Compound & Space group & Case & Theory & Remark & Q (V_Rh mechanism, equilibrium, Rh-rich, from the most stable site) [eV] & Equilibrium activation energy for diffusion by the Al vacancy mechanism, relative to its most stable site (Rh-rich limit) [eV] & Equilibrium activation energy for diffusion by the Rh vacancy mechanism, relative to its most stable site (Al-rich limit) [eV] & Q (V_Al mechanism, equilibrium, Al-rich, from the most stable site) [eV] \\
\hline
rhodium aluminide & Pm-3m, no. 221 & W in solid solution, rich limits set by the pure elements or spontaneous vacancies, ignoring other compounds & RPBE on r2SCAN geometries & the same calculation in r2SCAN missed its lab check & 6.09 & 3.00 & 3.49 & 6.74 \\